ScTiAs (P4/nmm) by r2SCAN => resistivity times mean free path along worst axis 38.1 ×10⁻¹⁶ Ω m²
ScRhGe (Pnma) by r2SCAN => mean interband ε2 from 800 to 2500 nm 29
La₃Au₉Ga₂ (Immm) by r2SCAN => reflectance (450 nm) 50 %, reflectance (550 nm) 57 %, reflectance (633 nm) 65 %, reflectance (650 nm) 66 %
BaLa₂NbN₄ (Cmcm) by r2SCAN => absorption of a small sphere in water (400 to 700 nm) 4.4 μm²/μm³, absorption of a small sphere in water (700 to 1350 nm) 17 μm²/μm³
Y5ScAu6 (Immm) by r2SCAN => mean Bader basin volume (Y) 15.5 Å³, mean Bader basin volume (Sc) 11.5 Å³, mean Bader basin volume (Au) 30.0 Å³
Au₅Zn₂ (C2/c) by r2SCAN => energy of formation -0.14 eV per atom
ScAg₂Sn (Pmmn) by r2SCAN => theoretical band gap 0.00 eV
TiNi₄Al₃ (P4/mmm) by r2SCAN => bulk modulus 177 GPa
Ca₃IrO₆ (P2₁/c) by r2SCAN => distance to the next valence band of its spin 0.08 eV
KV₃O₆(SeO₃)₂ (P6₃) by r2SCAN => hole mass (in the ab plane) 3.2 m_e
hexagonal NiS by r2SCAN shifted to the HSE06 gap => refractive index at long wavelengths 3.46, electronic permittivity 12.0, refractive index at 589 nm 4.12, birefringence at long wavelengths 0.095, birefringence at 589 nm 0.095, onset of direct absorption at 1 per μm 2.56 eV
CoMn₂Se₄ (C2/m) by r2SCAN => net moment 1.29 μB per atom